Simulation summary

Formula & Symmetry & System & Functional & Spin moment per Sm atom [μ_B] \\
\hline
rock-salt SmTe & Fm-3m & 4f electrons in the valence & HSEsol & 5.92 \\